Simulation summary

Cd(C3H4N2)2(H2O)4²⁺ (aq), octahedral, singlet, ligand bound by 2 ring N, protonated at ring N ×2; ligand, in any protonation state: imidazole / B3LYP-D4/C-PCM with 12 explicit outer waters / mean cadmium–ring nitrogen bond length 2.294 Å / average Cd–Ow bond distance 2.388 Å / count of donated hydrogen bonds to outer-sphere water 9 / number of hydrogen bonds accepted from outer-sphere water molecules 1